Simulation summary

In the lab, unstrained SiO2 (phase not stated) shows a band gap of 9.0 eV (indirect). With LAK, we obtain for silicon dioxide (Pna21, no. 33) (-0.8% uniaxial strain parallel to [001]) a calculated band gap of 6.05 eV. Calculations on TaHfSi2 (P4/mmm, no. 123) with DFT (r2SCAN) yield a C13 of 46.86 GPa, a C33 of 348.0 GPa, a C44 of 36.75 GPa, a VRH Poisson's ratio of 0.302, a longitudinal acoustic velocity (polycrystalline average) of 4.920 km/s and a polycrystalline transverse sound velocity of 2.622 km/s. With DFT-PBE, we obtain for GaIn2ScN4 (Cmmm, no. 65) (+2.25% uniaxial strain parallel to [001]) a calculated band gap of 0.40 eV. With PET-MAD-S 1.6 (machine-learned potential), we obtain for marcasite-type iron diarsenide (at the lattice parameters of RuAs2) a bulk modulus B of 97 GPa. Calculations on cubic lead hafnium oxide (Pm-3m, no. 221) with DFT-PBEsol (remark: doubtful) yield a hole conductivity effective mass (directional harmonic mean) of 1.614 m₀. Calculations on CuAu2Ge3 (P-3m1, no. 164) (under biaxial strain of -0.75% in the (0001) plane) with DFT-PBE yield an a-axis length of 3.973 Å, a unit-cell parameter c of 16.30 Å, a mass density of 10.06 g/cm³, a mean nearest-neighbour distance of 2.615 Å, a minimum distance from Ge to its nearest neighbors of 2.561 Å and a d_max from Ge to its first coordination shell of 2.732 Å. With PBE0, we obtain for PbSi3C4 (Pmm2, no. 25) a calculated minimum direct band gap of 2.617 eV. With DFT-PBEsol, we obtain for PdSrBaO3 (Imm2, no. 44) (pressure: 12 GPa) an a-axis length of 3.511 Å, a unit-cell parameter b of 3.935 Å, a unit-cell parameter c of 12.69 Å, a mass density of 7.187 g/cm³, a mean nearest-neighbour distance of 2.152 Å and a minimum distance from Ba to its nearest neighbors of 2.511 Å. Calculations on Ru2Y2GeSi (Pmn21, no. 31) with PW91 yield an electronic DOS in a window of about ±0.4 eV centered on the Fermi energy of 0.679 states/eV per atom. With PET-OMat-S (machine-learned potential), we obtain for CdHgSnS4 (I-4) a ΔEf of -0.36 eV atom⁻¹. With PET-MAD-S 1.6 (machine-learned potential), we obtain for alpha-cristobalite-like carbon dioxide (P41212, no. 92) a C44 of 202.7 GPa. With DFT (LDA), we obtain for AlSc2InO6 (R3, no. 146) an average electron effective mass of 0.49 m₀. With hybrid DFT (HSE06), we obtain for an isolated sheet of molybdenum(IV) selenide (in-plane strain: -3%, biaxial) a calculated band gap of 2.00 eV. With DFT-PBEsol, we obtain for Cu4MgO5 (I-4, no. 82) an electronic DOS in a window of about ±0.2 eV centered on the Fermi energy of 0.944 states/eV per atom. Calculations on an isolated sheet of MoNbTe4 with DFT-PBE yield a mean nearest-neighbour distance of 2.757 Å, a vertical height h between the lowest and highest atoms of 3.824 Å, an a-axis length of 3.600 Å, a unit-cell parameter b of 6.220 Å and an avg. NN distance at the Nb site (6 neighbors) of 2.805 Å. Calculations on AlGa3P4 (P-4m2, no. 115) with GFN1-xTB (tight binding) yield a Voigt–Reuss–Hill shear modulus of 36.98 GPa, a Young's modulus (Voigt–Reuss–Hill average) of 94.24 GPa, a C11 of 125.0 GPa, a C12 of 31.57 GPa, a C13 of 52.50 GPa and a C33 of 103.2 GPa. With PET-MAD-S 1.6 (machine-learned potential), we obtain for SiIn (Fm-3m, no. 225) an energy relative to the I-4m2 phase of 14.56 meV/atom. Calculations on ZnFe5O8 (F-43m, no. 216) (+1.2% uniaxial strain parallel to [110]) with DFT-PBE yield a mean atomic volume of 10.9 Å3/atom. Calculations on an isolated sheet of TiZrSe2Te2 (in-plane strain: +1.5%, biaxial) with DFT-PBE yield a mean nearest-neighbour distance of 2.680 Å, a vertical height h between the lowest and highest atoms of 3.333 Å, a minimum distance from Ti to its nearest neighbors of 2.582 Å and a d_max from Ti to its first coordination shell of 2.837 Å. With PET-OMAD-S (machine-learned potential), we obtain for MoWTaN3 (P3m1, no. 156) a ΔEf of -0.73 eV atom⁻¹. With CHGNet 0.3.0 (machine-learned potential), we obtain for LaPrV2O6 (P4/mmm) a C44 of 39.91 GPa, a VRH Poisson's ratio of 0.393, a longitudinal acoustic velocity (polycrystalline average) of 5.726 km/s, a polycrystalline transverse sound velocity of 2.405 km/s and a θD from elastic constants of 350.5 K. Calculations on Fe2BiTiO6 (R3, no. 146) with CHGNet 0.3.0 (machine-learned potential) yield a C44 of 29.15 GPa, a VRH Poisson's ratio of 0.360, a longitudinal acoustic velocity (polycrystalline average) of 4.954 km/s, a polycrystalline transverse sound velocity of 2.316 km/s and a θD from elastic constants of 337.8 K. With DFT-PBEsol, we obtain for Ge3Si3N8 (P3, no. 143) (under biaxial strain of +3% in the (11-20) plane) (remark: doubtful) a hole conductivity effective mass (directional harmonic mean) of 1.496 m₀ and an E_strain of 23.60 meV/atom. As measured, SrHfO3 (Pm-3m) has a band gap of 6.1 eV (cubic perovskite). Calculations on cubic strontium hafnium oxide with hybrid DFT (HSE06) yield a calculated band gap of 5.32 eV.